Computed values

crystal  space group  system  functional  result
GaHf3N2  #194  -  r²SCAN  modulus of elasticity in shear 130 GPa; tensile modulus 320 GPa
IrSn2  #225  (331) surface  r²SCAN  work function φ 4.53 eV
kesterite Cu2ZnGeS4  #82  -  a photovoltaic cell's simulation (drift-diffusion, with HSE06's gap and AMSET on r²SCAN's bands)  photovoltaic efficiency η in sunlight 15.44 %; fill factor (FF) under sunlight 84 %; short-circuit photocurrent normalised to incident solar power 149 mA/W; open-circuit voltage under solar illumination 1.24 V
IrGe2  #225  (111) surface  r²SCAN  surface energy per unit area 0.84 J/m^2